Computed values

IrB (space group #187) by SCAN → volume 11 Å^3/atom
Zr4In2AlGa (space group Cmmm), +1% biaxial strain in the (001) plane by PET-OMat-S (machine-learned potential) → volume 21 Å^3/atom
Ba2FePbO6 (space group #225), P = 9 GPa by HSE12s (remark: not the ground state) → maximum site-projected spin moment 3.858 Bohr magnetons
Cr3Hf2Ta3C8 (space group P2/m), +1.5% uniaxial strain along [001] by HISS → total magnetic moment per atom 0.5 μ_B/atom